Computed values

| crystal | theory | remark | excess energy of Cl on a substitutional site over the most favorable Cl configuration there [eV] | ΔE(Cl_Mo–V_Mo) vs. the lowest-energy Cl configuration there [eV] | E(Cl interstitial or interstitialcy) − E(most stable Cl state there) [eV] |
|---|---|---|---|---|---|
| Cl diffusion along the Σ17 (530)[001] symmetric tilt grain boundary in bcc Mo | RPBE | the same calculation in r2SCAN missed its lab check | 0.00 | 0.59 | 0.23 |